Calculated properties

SiO<sub>2</sub>(101) (α-cristobalite, 4.9 single silanols/nm²), band of the Hf-O stretch of OH bonded to Hf (one mode per cell) at the reacting site after the step Hf-O-H* + ZnEt2 → Hf-O-ZnEt* + C2H6 (earlier: HfCl4 binds at O-H and loses Cl as HCl, then H2O replaces the grafted group's Cl with OH, releasing HCl (three times)), 1.6 nm² per periodic cell by DFT-PBEsol (remark: another conformer than in r2SCAN+rVV10; the product may have lower forms) -> average length of the bonds undergoing the stretching vibration 1.997 angstrom